Calculated properties

- InYSe₂ (R3̄m): HSE calculated E_g^dir 2.10 eV, calculated band gap with SOC 1.22 eV
- Zr₃InN₂ (P6₃/mmc): linear response in r²SCAN total EPC strength 0.69
- Ce₃GeTe₂(101̄) (C2/m): r²SCAN work function φ 3.01 eV
- Mg₂GeO₄ (C2/m): r²SCAN density ρ 3.96 g cm⁻³, energy above the convex hull of competing phases 181 meV/atom, E_coh 5.05 eV/atom [expt.: Mg2GeO4 (orthorhombic, Pnma): density 4.02 g/cm³]
- VMo2C2 (R-3m): GGA-PBEsol electrical resistivity of a square nanowire 8 nm wide at 300 K 28.9 μΩ cm
- gamma-TiCu (P4/nmm), gap: HSE06, wavelength: 248, period: 100, width: 30, height: 150: PBEsol, with independent particles thin-film refractive index (n) at λ = 248 nm 1.92, extinction coefficient k of the film at 248 nm 2.70
- Ga₂AgLi₂ (R3̄m): linear response in r²SCAN total EPC strength 0.45
- Rb₂Cs₄O(110) (P2₁/m): r²SCAN surface energy σ 0.06 J m⁻²